Computed values

Compound, Space group, Theory, Remark, ΔH_mix relative to CeS2 (Fm-3m) and SnS2 (Fm-3m) [meV/atom]
CeSn3S8, Pm-3m, PBEsol, doubtful: the cell and its end members may not have kept one structure, 11.76